{"formula": "Cu2Ti5O12", "sg": "P2_1/c, #14", "xc": "r2SCAN+U+rVV10", "mass per unit volume [g cm⁻³]": 4.75, "signed distance to the hull of all other phases (positive above) [meV/atom]": 46}